Relaxed structures from a DFT study of a free-standing 1.82 nm thick (001) film of HfSi2 (Cmcm); 10 atomic layers

They can include metastable forms, forms that only their symmetry keeps from distorting, and reference structures, such as a clean host or a free molecule. Many lattices were held, and may come from another functional.

A film (10 Hf and 20 Si atoms), relaxed in PBEsol:
30
Lattice="3.6583 0 0 1.8291 7.2929 0 0 0 31.4" pbc="T T F"
Si 1.829 0.542 7.424
Si 3.658 3.697 7.618
Hf 1.829 5.786 7.656
Hf 3.658 1.491 9.294
Si 1.829 3.638 9.295
Si 3.658 6.508 9.385
Si 1.829 0.816 11.155
Si 3.658 3.638 11.154
Hf 1.829 5.757 11.192
Hf 3.658 1.529 12.988
Si 1.829 3.639 12.965
Si 3.658 6.521 12.98
Si 1.829 0.795 14.798
Si 3.658 3.652 14.795
Hf 1.829 5.758 14.793
Hf 3.658 1.535 16.607
Si 1.829 3.641 16.605
Si 3.658 6.498 16.602
Si 1.829 0.772 18.42
Si 3.658 3.654 18.435
Hf 1.829 5.764 18.412
Hf 3.658 1.536 20.208
Si 1.829 3.655 20.246
Si 3.658 6.477 20.245
Si 1.829 0.785 22.015
Si 3.658 3.655 22.105
Hf 1.829 5.802 22.106
Hf 3.658 1.507 23.744
Si 1.829 3.596 23.782
Si 3.658 6.751 23.976

A film (10 Hf and 20 Si atoms), relaxed in r2SCAN:
30
Lattice="3.6583 0 0 1.8291 7.2929 0 0 0 31.4" pbc="T T F"
Si 1.829 0.521 7.376
Si 3.658 3.695 7.587
Hf 1.829 5.778 7.617
Hf 3.658 1.493 9.258
Si 1.829 3.637 9.259
Si 3.658 6.532 9.35
Si 1.829 0.793 11.133
Si 3.658 3.634 11.138
Hf 1.829 5.752 11.166
Hf 3.658 1.534 12.973
Si 1.829 3.637 12.95
Si 3.658 6.537 12.967
Si 1.829 0.773 14.793
Si 3.658 3.651 14.793
Hf 1.829 5.752 14.788
Hf 3.658 1.541 16.612
Si 1.829 3.642 16.607
Si 3.658 6.52 16.607
Si 1.829 0.756 18.433
Si 3.658 3.656 18.45
Hf 1.829 5.759 18.427
Hf 3.658 1.541 20.234
Si 1.829 3.658 20.262
Si 3.658 6.5 20.267
Si 1.829 0.761 22.05
Si 3.658 3.656 22.141
Hf 1.829 5.8 22.142
Hf 3.658 1.515 23.783
Si 1.829 3.598 23.813
Si 3.658 6.771 24.024
